First-principles data

ZnCoFe₄O₈ (R3m) / r2SCAN+U / conduction-band density-of-states effective mass 4.1 m0 / effective density of states at the conduction band edge at 300 K 2.1e+20 per cm³ / energy difference from the first conduction band to the next with the same spin 0.00 eV / energy separation to the opposite-spin conduction band minimum 0.37 eV / m_h 1.8 m0 / m_dh* 2.7 m0
V12MnSi3 (Pmmm) / DFT (r2SCAN) / distance between nearest vanadium atoms 2.25 angstrom / nearest-neighbour bond length d(V–Mn) 2.59 angstrom / nearest-neighbour bond length d(V–Si) 2.59 angstrom
Y₃Ag₃Al₈ (Immm) / DFT (r2SCAN) / imaginary part of the interband dielectric function at 3 eV 19 / imaginary part of the interband dielectric function at 5 eV 5.9
Cs₂Ce₂SnS₆ (C2/m) / r2SCAN+rVV10 shifted to the HSE06 gap / n(0) 2.50 / electronic dielectric constant 6.27 / n at 589 nm 1.74 / birefringence Δn at long wavelengths 0.456 / refractive-index anisotropy at 589 nm 0.904 / lowest photon energy with direct absorption coefficient α_dir ≥ 1 μm⁻¹ 1.37 eV
PuMnGe (P6₃/mmc) / DFT (r2SCAN) / volume-specific absorption cross-section σ_abs/V of a small sphere in H₂O (400–700 nm) 13 μm²/μm³ / volume-specific absorption cross-section σ_abs/V of a small sphere in H₂O (700–1350 nm) 3.9 μm²/μm³
YFeIrO₆ (P-31c) / r2SCAN+U shifted to the HSE06 gap / n(0) 2.99 / electronic dielectric constant 8.91 / n at 589 nm 3.07 / birefringence Δn at long wavelengths 0.145 / refractive-index anisotropy at 589 nm 0.023 / lowest photon energy with direct absorption coefficient α_dir ≥ 1 μm⁻¹ 1.61 eV
MgAgZnAl (F-43m) / DFT (r2SCAN) / D(E_F) 0.28 per eV per atom
Na₂CaPaF₈ (I-4m2) / DFT (r2SCAN) / volume magnetization μ_0M 0.071 T
AgHg2AlSe4 (I-42m) / r2SCAN+rVV10 shifted to the HSE06 gap / n(0) 2.83 / electronic dielectric constant 8.00 / n at 589 nm 3.01 / birefringence Δn at long wavelengths 0.006 / refractive-index anisotropy at 589 nm 0.012 / lowest photon energy with direct absorption coefficient α_dir ≥ 1 μm⁻¹ 1.06 eV
LaMnSi₂ (P2₁/m) / DFT (r2SCAN) / La-site V_zz 4.01 ×10²¹ V/m² / EFG asymmetry (La) 0.92 / magnitude of e²qQ/h at the La site 20.0 MHz / highest La NQR frequency 3.88 MHz / Mn-site V_zz -4.01 ×10²¹ V/m² / EFG asymmetry (Mn) 0.37
Rh₄ZnGe₂ (P4/mmm) / DFT (r2SCAN) / unscreened free-electron (Drude) plasma energy 5.97 eV / lowest plasmon frequency 20.35 eV / plasmonic FOM (−Re ε/Im ε) at 633 nm 0.00 / solar absorptivity of the opaque material 43 % / visible light transmittance of a 10 nm film 29 % / spectral width of the indefinite-permittivity range 0.00 eV
Sr3MgIrO6 (R-3c) / DFT (r2SCAN) / ΔE_hull 0.0 meV atom⁻¹ / cohesion energy 5.34 eV per atom / D_calc 6.41 g/cm^3 / SOC-corrected formation energy -2.513 eV per atom